Simulation summary

C₆Al₂Cl₁₀N₂S₄ (space group P1̄, #2), +2% uniaxial strain along [001] / rVV10 / calculated VBM–CBM gap: 0.79 eV
ScC3O6H3 (space group R3m) / PBEsol (remark: doubtful) / hole eff. mass (directional harmonic avg.): 1.393 mₑ